We ran isotropic Eliashberg theory in r²SCAN on AuRh2La2 in Cmmm and found that its r2SCAN-based critical temperature within the isotropic Migdal–Eliashberg formalism is 1.6 K. When AuPd2Ca in P4/mmm is calculated with r2SCAN meta-GGA, the ρ is 10.59 g cm⁻³, the energy relative to the most stable decomposition products is 8 meV/atom, the cohesive energy (E_coh) is 4.06 eV atom⁻¹ and the DOS(E_F) is 0.29 per eV per atom. When KBe2Br3Cl2 in C2 is calculated with r²SCAN+rVV10, the volume is 25 Å³/atom. When NaBaCoH6 in P63mc is calculated with r2SCAN meta-GGA, the max. k_t² is 4.9 %, the maximum longitudinal piezoelectric strain coefficient is 17.5 pC/N, the maximum longitudinal piezoelectric stress coefficient is 0.46 C m⁻², the largest thin-film transverse piezoelectric coefficient e31,f is 0.60 C m⁻², the maximum longitudinal piezoelectric voltage coefficient is 169.0 mV m/N and the maximum energy harvesting figure of merit e31,f²/ε is 3.8 GPa. When BeCuSe2 in P-4m2 is calculated with r2SCAN meta-GGA, the volume is 19 Å³/atom. When Rb2Te5 in C2/m is calculated with r²SCAN+rVV10 (remark: without LO-TO splitting), the highest optical phonon frequency at Γ is 168 cm-1. We ran r²SCAN, for the best-conducting or the mean polarisation on SnRhMg in F-43m and found that its lowest plasmon energy for the most conductive or the average polarisation is 14.71 eV. We ran DD-r²SCANH with spin-orbit coupling on TlZnMoO4(OH) in P21 and found that its calculated VBM–CBM gap is 5.3 eV. We ran vdW-DF3-opt2 on AlCl3F6 in R-3 and found that its E_form is -1.7 eV atom⁻¹. We ran r2SCAN meta-GGA on Mg2Th in P63/mmc and found that its flat-surface solar absorptance is 27 %, its Q_LSP (−ε′/ε″) at 250 nm is 0.61, its R(250 nm) is 48 % and its ΔR between polarizations at 250 nm is 6 points. When ThAu2Al2 in I4/mmm is calculated with DFT (PBEsol), the E_form is -0.7 eV atom⁻¹. When AlRhMg2 in F-43m is calculated with DFT (PBEsol), the ρ is 4.71 g cm⁻³ and the DOS(E_F) is 0.40 per eV per atom. When Si15N19 in C2/m is calculated with r2SCAN meta-GGA, the ρ is 3.09 g cm⁻³, the energy relative to the most stable decomposition products is 32 meV/atom and the cohesive energy (E_coh) is 5.96 eV atom⁻¹. When SnFePd2 in Fm-3m is calculated with r2SCAN meta-GGA, the E_form is -0.3 eV atom⁻¹. We ran r2SCAN meta-GGA on TiCa2O4 in Pbca and found that its static dielectric constant ε_0 is 60. We ran r²SCAN with independent particles and r²SCAN's gap, at long wavelengths on Sn2CdMgP4 in I-42m and found that its IPA birefringence Δn(0) in the static limit is 0.025 and its independent-particle refractive index in the long-wavelength limit is 3.15.